{"formula": "a-InGaZnO4 (cooling rate 3 K/ps)", "case": "In atom (with a share of the trapped electrons; neighbours O at 2.05, 2.20 and 2.29 Å; H at 1.79 Å; nearest metal In at 2.85 Å; 1.79 Å from the defect) at an O vacancy holding one H (charge -1; as H on metal; the missing O was bonded to 3 In; nearest metals In at 1.9 Å, In at 1.9 Å, In at 2.0 Å, Zn at 2.9 Å and Ga at 3.5 Å)", "xc": "DFT-r2SCAN", "remark": "a learned potential made the glass; metals trap two of the electrons, and in HSE06 such forms are almost never as stable as charge +1; includes a lasting rearrangement of the glass", "gain of s electrons in the atom's sphere (relative to the same atom without the defect)": 0.10}